DFT results

Within LDA, wurtzite AlN with Mg on 12.5% of the cation sites and Ge on 12.5% of the cation sites (stress-free, one quasi-random Al36Mg6Ge6N48 cell, uniform polarization reversal through the layered hexagonal structure) (remark: the same calculation in r2SCAN+rVV10 missed its lab check; real films switch at far lower fields) is found to have an intrinsic coercive field for forward switching, from the steepest slope of the energy path of 28.1 MV/cm and an intrinsic switching field from the maximum slope of the energy path, backward of 27.7 MV/cm.

Within HISS, a Se-on-O substitution (Se_O) in cubic indium oxide (μ_tot(q = +3) = 1 μB, μ_tot(q = +2) = 0 μB, q = +2 in a metastable atomic configuration) (remark: it has rearranged away from the named sites; one charge is never the lowest (negative U); such values missed their lab check) is found to have a vertical emission energy for radiative capture of an electron by the defect in charge state +3 of 0.63 eV and a vertical electron photoionization energy of the defect in charge state +2 of 3.26 eV.